First-principles data

Cs2Mg2SnTe4 (space group C2/m) by GGA-PBEsol -> lowest optical phonon at the zone centre (negative if imaginary) 39.59 cm⁻¹, mean electronic relative permittivity 7.173, long-wavelength refractive index (mean over directions) 2.678